| Compound | Symmetry | Case | Theory | Remark | Result |
|---|---|---|---|---|---|
| MgZn2N2 | P-3m1, trigonal | mobile electrons | r²SCAN + SOC | The undoped crystal's own electrons and holes change the coefficient by 10 μV/K or more up to 10¹⁸ per cm³ at 900 K, and the second set's often at heavier doping and lower temperature too. Those values hang on the gap, and on giving electrons and holes the same relaxation time. r2SCAN usually makes a gap too narrow. HSE06 gives these bands a gap of 1.45 eV | largest ratio of power factor to scattering time at room temperature 1.3 ×10¹⁰ W/(m K² s); largest ratio of power factor to scattering time at 600 K 3.5 ×10¹⁰ W/(m K² s); largest ratio of power factor to scattering time at 900 K 6.5 ×10¹⁰ W/(m K² s) |
| Ba2LaNbO6 | C2/m, monoclinic | mobile electrons | r²SCAN + SOC | - | largest ratio of power factor to scattering time at room temperature 18 ×10¹⁰ W/(m K² s); largest ratio of power factor to scattering time at 600 K 49 ×10¹⁰ W/(m K² s); largest ratio of power factor to scattering time at 900 K 74 ×10¹⁰ W/(m K² s) |
| scheelite-type lead(II) molybdate | - | p-type carriers | HSE06 + SOC | - | largest ratio of power factor to scattering time at room temperature 26 ×10¹⁰ W/(m K² s); largest ratio of power factor to scattering time at 600 K 48 ×10¹⁰ W/(m K² s); largest ratio of power factor to scattering time at 900 K 61 ×10¹⁰ W/(m K² s) |
| Sc2S3 (scandium sesquisulfide) | P-1, triclinic | p-type carriers | r²SCAN + SOC | - | largest ratio of power factor to scattering time at room temperature 6.7 ×10¹⁰ W/(m K² s); largest ratio of power factor to scattering time at 600 K 19 ×10¹⁰ W/(m K² s); largest ratio of power factor to scattering time at 900 K 33 ×10¹⁰ W/(m K² s) |
| AlSiTe3 | P-31m | holes | r²SCAN + SOC | The undoped crystal's own electrons and holes change the coefficient by 10 μV/K or more up to 10¹⁸ per cm³ at 900 K, and the second set's often at heavier doping and lower temperature too. Those values hang on the gap, and on giving electrons and holes the same relaxation time. r2SCAN usually makes a gap too narrow. HSE06 gives these bands a gap of 1.47 eV | maximum power factor divided by relaxation time at room temperature with a Seebeck coefficient magnitude of at least 100 μV/K 19 ×10¹⁰ W/(m K² s) |
| GeSb2Te4 (GST-124) | R3m, rhombohedral | mobile electrons | r²SCAN + SOC | The undoped crystal's own electrons and holes change the coefficient by 10 μV/K or more up to 10¹⁹ per cm³ at 300 K, up to 10²⁰ at 600 K and up to 10²⁰ at 900 K, and the second set's often at heavier doping and lower temperature too. Those values, of which some even have their sign reversed, hang on the overlap, and on giving electrons and holes the same relaxation time. r2SCAN can close a real gap. HSE06 gives these bands no gap | largest ratio of power factor to scattering time at room temperature 18 ×10¹⁰ W/(m K² s); largest ratio of power factor to scattering time at 600 K 35 ×10¹⁰ W/(m K² s); largest ratio of power factor to scattering time at 900 K 45 ×10¹⁰ W/(m K² s) |
| MgCdSi2As4 | I-4 | holes | r²SCAN + SOC | - | largest ratio of power factor to scattering time at room temperature 20 ×10¹⁰ W/(m K² s); largest ratio of power factor to scattering time at 600 K 47 ×10¹⁰ W/(m K² s); largest ratio of power factor to scattering time at 900 K 64 ×10¹⁰ W/(m K² s) |
| MgZnS2 | R3m, rhombohedral | mobile electrons | HSE06 + SOC | - | largest ratio of power factor to scattering time at room temperature 2.0 ×10¹⁰ W/(m K² s); largest ratio of power factor to scattering time at 600 K 5.4 ×10¹⁰ W/(m K² s); largest ratio of power factor to scattering time at 900 K 9.6 ×10¹⁰ W/(m K² s) |
| AgAuS | P21/m | holes | HSE06 + SOC | - | largest ratio of power factor to scattering time at room temperature 7.0 ×10¹⁰ W/(m K² s); largest ratio of power factor to scattering time at 600 K 19 ×10¹⁰ W/(m K² s); largest ratio of power factor to scattering time at 900 K 34 ×10¹⁰ W/(m K² s) |
| KPO2F2 (potassium difluorophosphate) | Pnma, orthorhombic | mobile electrons | r²SCAN + SOC | - | largest ratio of power factor to scattering time at room temperature 3.2 ×10¹⁰ W/(m K² s); largest ratio of power factor to scattering time at 600 K 8.8 ×10¹⁰ W/(m K² s); largest ratio of power factor to scattering time at 900 K 16 ×10¹⁰ W/(m K² s) |
| Ag2SnTeS2 | Imm2 | holes | r²SCAN + SOC | The undoped crystal's own electrons and holes change the coefficient by 10 μV/K or more up to 10¹⁹ per cm³ at 600 K and up to 10¹⁹ at 900 K, and the second set's often at heavier doping and lower temperature too. Those values, of which some even have their sign reversed, hang on the gap, and on giving electrons and holes the same relaxation time. r2SCAN usually makes a gap too narrow. HSE06 gives these bands a gap of 0.94 eV | largest ratio of power factor to scattering time at room temperature 8.3 ×10¹⁰ W/(m K² s); largest ratio of power factor to scattering time at 600 K 19 ×10¹⁰ W/(m K² s); largest ratio of power factor to scattering time at 900 K 32 ×10¹⁰ W/(m K² s) |
| chalcopyrite CdSiAs2 | I-42d | electrons | HSE06 + SOC | - | maximum power factor divided by relaxation time at room temperature with a Seebeck coefficient magnitude of at least 100 μV/K 1.2 ×10¹⁰ W/(m K² s) |